Calculated properties

r2SCAN+rVV10 predicts that the Hg8In (11-1) surface (C2/m) has a surface energy of 0.49 J/m2.

r2SCAN+rVV10 gives the Ca3MgSe4 (111) surface (P4/mmm) a surface energy of 0.64 J/m2.

r²SCAN gives the eta2-AlCu (010) surface a surface energy of 1.40 J/m2.

r²SCAN gives the HgZr3 (211) surface (Pm-3n) a surface energy of 1.80 J/m2.

r²SCAN predicts that the (12-32) surface of Mg3WO6 (R-3) has a surface energy of 1.17 J/m2.

r²SCAN gives the (130) surface of Sr2Au5Zn5 (Cmmm) a surface energy of 0.89 J/m2.

r2SCAN+rVV10 gives a (103)-oriented surface of γ-nitrogen (N) a surface energy of 0.05 J/m2.

r²SCAN gives the stannite-type Cu2FeGeSe4 (111) surface (remark: may be polar) a surface energy of 0.48 J/m2.

r²SCAN gives the OSn3Ti5 (11-22) surface (P63/mcm) a surface energy of 1.33 J/m2.

r²SCAN gives the (100) surface of Y3InS6 (Pnnm) a surface energy of 0.52 J/m2.

r²SCAN predicts that the Ag2BaZn3 (311) surface (Cmcm) has a surface energy of 0.81 J/m2.

r2SCAN+rVV10 predicts that the BaO9Sn3Sr2 (11-2) surface (C2) has a surface energy of 1.45 J/m2.